Simulation summary

Task: estimate the r2SCAN+rVV10 result for the reaction Zn* + 2 F* + 2 HBr(g) → Zn vacancy + ZnBr2(g) + 2 HF(g) at a top Zn atom (originally bonded to 5 F) on (110) ZnF2 (A = 1.65 nm² per surface cell) (remark: this method missed its lab check on which materials etch).
Answer: overall reaction energy per atom removed 2.38 eV